r2SCAN with spin-orbit coupling gives Zn₂Al₃Sb₃Se₂ (space group Imm2, #44) a r2SCAN spin splitting at the valence band maximum of 8 meV, a r2SCAN Rashba coefficient αR at the valence band maximum of 0.16 eV Å, a proportion of spin along one axis at the top of the valence band (r2SCAN meta-GGA) of 81 %, a r²SCAN-calculated overall uniaxial share of spin polarisation at the valence band edge of 81 % and a r²SCAN spin-splitting energy ΔE at the CBM of 2 meV.
DFT-r2SCAN predicts that CaMgTl2 (space group Fm-3m) has an average volume per atom of 25.9 Å³ per atom.
Boltzmann equation in r2SCAN gives NaLuS₂ (space group R3̄m, #166) (temperature: 300) a r2SCAN BTE lattice thermal conductivity at 300 K, averaged over x, y and z of 4.57 W/m·K, a lattice thermal conductivity along the least conductive direction at 300 K (r2SCAN) of 2.38 W/m·K, a r2SCAN anisotropy ratio (max/min) of the lattice thermal conductivity κL at 300 K of 2.4, a mode-averaged phonon linewidth normalized by frequency at 300 K with the r2SCAN meta-GGA of 1.8 % and a Wigner coherence term as a fraction of the total lattice thermal conductivity at 300 K (r2SCAN, Boltzmann transport) of 2 %.
DFT-PBEsol predicts that Zr₃Re₃Si₂B (space group P6̄2m, #189) has a formation energy from the elements of -0.73 eV atom⁻¹.
DFT-r2SCAN predicts that IrGe (space group Pnma, #62) has a total magnetic moment per atom of 0.00 Bohr magnetons per atom.
DFT-r2SCAN predicts that Ba₈Pt₃ (space group R3̄, #148) has a formation energy from the elements of -0.54 eV atom⁻¹.
DFT-HSE06 gives ordered Cs₀.₄Li₀.₆I (space group C2/m, #12) a calculated bandgap energy of 4.96 eV.
HSE06 with spin-orbit coupling where it matters gives orthorhombic antiperovskite Ca₃AsN (carriers: both) an electron band mass of 0.43 m₀.
r2SCAN+rVV10 gives SmOAt (space group P4/nmm, #129) a formation energy from the elements of -2.90 eV atom⁻¹.
DFT-r2SCAN predicts that Ti₃NiH₄ (space group P4/mmm, #123) has an average volume per atom of 8.7 Å³ per atom.
DFT-r2SCAN predicts that KBeNbO₄ (space group Pna2₁, #33) has an average volume per atom of 15.1 Å³ per atom.
r2SCAN+rVV10 gives KLuZnPo3 (space group Cmcm) an electron band mass of 0.24 m₀.
r2SCAN+rVV10 gives Cs2B4O7 (space group Fdd2) an average volume per atom of 15.0 Å³ per atom.
r2SCAN+rVV10 predicts that LiTa₂S₄ (space group P3̄m1, #164) has a calculated density of 6.87 g/cm^3, an E_coh of 5.74 eV atom⁻¹ and a total density of states (TDOS) at EF of 0.335 per eV per atom.
phonons alone in PBEsol, at 300 K gives ScIr3B (space group Pm-3m) an electron λ_mfp(300 K) of 5.8 nm.
DFT-r2SCAN predicts that PtHfO₄ (space group Cmmm, #65) has a total magnetic moment per atom of 0.00 Bohr magnetons per atom.
DFT-r2SCAN gives Li₂CaSiO₄ (space group Pmn2₁, #31) an optical dielectric constant calculated with r2SCAN of 2.82.
DFT-r2SCAN gives TiPd₃ (space group P6₃/mmc, #194) a total magnetic moment per atom of 0.00 Bohr magnetons per atom.
DFT-HSE06 gives CsCrBr3 (space group C2/c) a calculated direct band gap of 2.86 eV.
DFT-r2SCAN predicts that FeBe₃ (space group P6₃/mmc, #194) has a calculated density of 4.02 g/cm^3, an E_coh of 4.11 eV atom⁻¹ and a total density of states (TDOS) at EF of 0.204 per eV per atom.
PBEsol with the coupling to phonons gives half-Heusler MgNiBi a Sommerfeld coefficient of 4.31 mJ/(mol K²).
DFT-r2SCAN gives Tm3ScNi8Sn4 (space group Pmm2) a fully quasi-harmonic mean linear thermal expansivity at T = 300 K computed with r2SCAN of 12.8 ppm/K and a percentage of the positive CTE contribution offset by negative-Grüneisen modes at 300 K (r2SCAN) of 0.0 %.
DFT-PBE predicts that ZrCuSi (space group P63/mmc) has a calculated density of 6.35 g/cm^3, an energy relative to competing phases of 42 meV atom⁻¹, an E_coh of 5.40 eV atom⁻¹ and a total density of states (TDOS) at EF of 0.44 per eV per atom.
r2SCAN+rVV10 gives MgBiSb₂ (space group P4/mmm, #123) a formation energy from the elements of -0.04 eV atom⁻¹.